Formula & Symmetry & System & Functional & Remark & Result \\
\hline
Sr & Im-3m & - & LDA (VWN) & - & density of states N(E) averaged over approximately E_F ± 0.4 eV 1.254 states/eV per atom \\
Zr3C2 & R-3c, no. 167 & Hf-on-Zr substitution, 16.7% Hf & RPBE & - & density of states N(E) averaged over approximately E_F ± 0.4 eV 0.581 states/eV per atom \\
Ag2CuAl9 & P4/mmm, no. 123 & neutral Al vacancy (site 3 of 4), 24-atom cell & r2SCAN & doubtful & density of states N(E) averaged over approximately E_F ± 0.4 eV 0.344 states/eV per atom \\
Au4In3Sn & Pmm2 & Ag substituting for Au (next to 2 Au, 3 In and 4 Sn), 25% Ag & LDA & - & density of states N(E) averaged over approximately E_F ± 0.4 eV 0.350 states/eV per atom \\
PbNbO3 & Pm-3m, no. 221 & Ga-on-Pb substitution, 1 in 8 & r2SCAN & - & density of states N(E) averaged over approximately E_F ± 0.4 eV 0.359 states/eV per atom \\
WAl4 & P1 & - & PBE & doubtful & density of states N(E) averaged over approximately E_F ± 0.4 eV 0.288 states/eV per atom \\
Ge2ScGaTe5 & P3m1, no. 156 & - & rVV10 & - & density of states N(E) averaged over approximately E_F ± 0.4 eV 0.383 states/eV per atom \\
LaY & R3m & neutral La vacancy (site 1 of 3), 24-atom cell & PBE & - & density of states N(E) averaged over approximately E_F ± 0.4 eV 1.639 states/eV per atom \\
TaW3S4Se4 & P3m1, no. 156 & - & GFN1-xTB (tight binding) & - & density of states N(E) averaged over approximately E_F ± 0.4 eV 0.269 states/eV per atom \\
Ta3VO8 & Cmmm, no. 65 & neutral Ta vacancy (site 2 of 2), 24-atom cell & WC & - & density of states N(E) averaged over approximately E_F ± 0.4 eV 0.247 states/eV per atom; spin polarization P close to the Fermi level 79.65 %; total magnetic moment per cell 2.991 μB; largest atomic spin magnetic moment 1.249 μB \\
Mo6SnS8 & R-3, no. 148 & Br-on-S substitution (3-fold site), 1 in 16 & LDA & doubtful & density of states N(E) averaged over approximately E_F ± 0.4 eV 0.411 states/eV per atom \\
Ta2NbWC4 & P3m1, no. 156 & neutral W vacancy, 32-atom cell & PBE & - & density of states N(E) averaged over approximately E_F ± 0.4 eV 0.267 states/eV per atom \\
ZnAg3 & P63/mmc & Cu substituting for Zn, 16.7% Cu & LDA (VWN) & doubtful & density of states N(E) averaged over approximately E_F ± 0.4 eV 0.267 states/eV per atom \\
YNbSi4 & C2, no. 5 & - & PBE & doubtful: the average over energy may be far from the value at the Fermi level itself, and can even change the other way & density of states N(E) averaged over approximately E_F ± 0.4 eV 0.267 states/eV per atom \\
D022 TaAl3 & I4/mmm, no. 139 & - & LDA & - & density of states N(E) averaged over approximately E_F ± 0.4 eV 0.190 states/eV per atom \\
LaRuSi & P4/nmm & - & PBE & - & density of states N(E) averaged over approximately E_F ± 0.4 eV 0.697 states/eV per atom \\